Computed values

CdMnSc₂C (P4/mmm); PBEsol; net magnetic moment: 0.00 μB per atom
ScIrCoGe (F-43m), at 20 GPa; SCAN+rVV10; net magnetic moment: 0.25 μB per atom
CrPt2Ag (P4/mmm); HSE06; net magnetic moment: 0.00 μB per atom
PdCoSrO₆ (P3̄1m); BEEF-vdW (remark: doubtful: a missing or small moment may come from starting with too little spin, or none); net magnetic moment: 0.22 μB per atom
BiRuCa₂O₆ (Fm3̄m); r²SCAN; net magnetic moment: 0.30 μB per atom
B2 FeCo; LDA+SOC; net magnetic moment: 2.16 μB per atom [lab value: saturation moment per atom = 2.42 μB (ordered alloy)]
Sn₃VHfS₁₀ (P3m1); HSE06+D3(BJ); net magnetic moment: 0.07 μB per atom
PdUSb₂ (P4/nmm), biaxially strained by +3% in the (001) plane, cell otherwise fixed; LDA; net magnetic moment: 0.00 μB per atom